{"formula": "YCu5(10-10) on a Sm2O2S(01-11) substrate", "xc": "r2SCAN+rVV10", "minimum interfacial distance [Å]": 2.18, "interfacial dipole energy [eV]": 0.63}
{"formula": "TaC(100) on a Hf5Al3N(10-10) substrate", "xc": "r2SCAN+rVV10", "W_sep [J/m2]": 2.63, "minimum interfacial distance [Å]": 2.05, "contact potential difference V_CPD [eV]": -1.00}